First-principles data

We ran revPBE+D3(BJ) on the (010) surface of BaSr (Cmmm) (13.4 Å film) and found that its density of states within about 0.2 eV of the Fermi level is 1.175 states/eV per atom.
We ran DFT (PBE) on a Hf2CN(010) slab (Pmmn) (4.6 Å film) and found that its density of states within about 0.2 eV of the Fermi level is 0.360 states/eV per atom.
When a (110) thin film of WSi2 (about 11 Å thick, with Ta for the outermost W) is calculated with DFT (PBE), the density of states within about 0.2 eV of the Fermi level is 0.534 states/eV per atom.
We ran DFT-LDA on a rhombohedral Sb(0001) slab (14.7 Å film) (remark: doubtful: the k-mesh, or the interpolation on it, may be too coarse) and found that its density of states within about 0.2 eV of the Fermi level is 0.126 states/eV per atom.
We ran DFT (PBE) on Li2Ag5 (C2/m) and found that its density of states within about 0.2 eV of the Fermi level is 0.294 states/eV per atom.
When a (001) thin film of Nb (about 12 Å thick, with Fe for the outermost Nb) is calculated with DFT (PBEsol), the density of states within about 0.2 eV of the Fermi level is 1.452 states/eV per atom, the spin polarisation near the Fermi level is -19.44 % and the largest spin moment on one atom is 2.237 μB.
We ran DFT (PBEsol) on an InAuSb2(11-20) slab (R3m) (9.0 Å film) and found that its density of states within about 0.2 eV of the Fermi level is 0.562 states/eV per atom.
When a Ru2CuAl(100) slab (Pmn21) (6.5 Å film) is calculated with PW91, the density of states within about 0.2 eV of the Fermi level is 0.846 states/eV per atom.
We ran AM05 on Li2RhGa (F-43m) and found that its density of states within about 0.2 eV of the Fermi level is 0.331 states/eV per atom and its mean Fermi velocity is 7.772 10⁵ m/s.
When PtCoO2 delafossite is calculated with DFT (PBEsol) (remark: doubtful), the density of states within about 0.2 eV of the Fermi level is 0.148 states/eV per atom.
When a β-MoB(001) slab (4.6 Å film) is calculated with PW91, the density of states within about 0.2 eV of the Fermi level is 0.802 states/eV per atom.
We ran DFT (PBE) on a MnP-type RuP(100) slab (11.0 Å film) and found that its density of states within about 0.2 eV of the Fermi level is 0.707 states/eV per atom.
We ran DFT (PBE) on HfTaSi (Ima2) and found that its density of states within about 0.2 eV of the Fermi level is 0.514 states/eV per atom.
We ran DFT (PBE) on the (11-20) surface of LiRh (P-6m2) (6.6 Å film) (remark: doubtful) and found that its density of states within about 0.2 eV of the Fermi level is 1.116 states/eV per atom.
We ran DFT (PBEsol) on a (10-10) thin film of AlCu (about 7 Å thick ({211} on the underlying cubic axes), with Ag for the outermost Cu) and found that its density of states within about 0.2 eV of the Fermi level is 0.302 states/eV per atom.
We ran MS2 on the (11-20) surface of W6Mo (R-3) (11.9 Å film) and found that its density of states within about 0.2 eV of the Fermi level is 0.674 states/eV per atom.
When WMo2 (P-3m1) is calculated with DFT-LDA, the density of states within about 0.2 eV of the Fermi level is 0.578 states/eV per atom and the mean Fermi velocity is 7.430 10⁵ m/s.
When a HfTiGe2Si2(100) slab (C2) (6.6 Å film) is calculated with DFT (PBEsol), the density of states within about 0.2 eV of the Fermi level is 0.592 states/eV per atom.
When a two-dimensional crystal of TaSn3Se8 (C2/m) (2 layers) is calculated with r²SCAN+D3(BJ) (remark: doubtful), the density of states within about 0.2 eV of the Fermi level is 0.230 states/eV per atom.
We ran PW91 on a (010) thin film of AgAl3 (about 12 Å thick ({110} on the underlying cubic axes), with Cu for the outermost Ag) (remark: doubtful) and found that its density of states within about 0.2 eV of the Fermi level is 0.488 states/eV per atom.
We ran DFT (PBE) on RuCoSi2 (P21) and found that its density of states within about 0.2 eV of the Fermi level is 0.466 states/eV per atom, its spin polarisation near the Fermi level is -16.11 % and its largest spin moment on one atom is 0.686 μB.
We ran DFT (PBE) on the (100) surface of Nb2C (Pnma) (16.3 Å film) and found that its density of states within about 0.2 eV of the Fermi level is 0.532 states/eV per atom.
We ran DFT-LDA on a two-dimensional crystal of Ta2PdS6 (C2/m) (1 layer) and found that its density of states within about 0.2 eV of the Fermi level is 0.147 states/eV per atom.
We ran DFT (PBE) on an InBi(001) slab (P4/nmm) (10.0 Å film) (remark: doubtful) and found that its density of states within about 0.2 eV of the Fermi level is 0.346 states/eV per atom.